At the HISS + transition-state theory with r²SCAN prefactors level, Cl on O's site in amorphous Ga-Zn oxide (Ga:Zn = 5:1) (mean over sites) (remark: a learned potential made the glass; not checked against measurements; a lower hop is often missed; one hop doesn't show how mobile it is) shows a log10 of the lowest-barrier hop's rate per second (charge +1, Cl moves to another place, at 100 °C) of -9.5, a log10 of the lowest-barrier hop's rate per second (charge +1, Cl moves to another place, at 250 °C) of -3.0 and a log10 of the lowest-barrier hop's rate per second (charge +1, Cl moves to another place, at 400 °C) of 0.5.
At the HSE06 (relaxed in HSE06) + transition-state theory with r²SCAN prefactors level, interstitial O2 in low-density a-InGaZnO4 (5.53 g/cm³) (averaged over void-adjacent sites) (remark: a learned potential made the glass; not checked against measurements; it may sooner change its charge at most sites; a lower hop is often missed; one hop doesn't show how mobile it is) shows a log10 of the lowest-barrier hop's rate per second (charge 0, O2 moves to another place, at 100 °C) of -10.7, a log10 of the lowest-barrier hop's rate per second (charge 0, O2 moves to another place, at 250 °C) of -4.4 and a log10 of the lowest-barrier hop's rate per second (charge 0, O2 moves to another place, at 400 °C) of -1.0.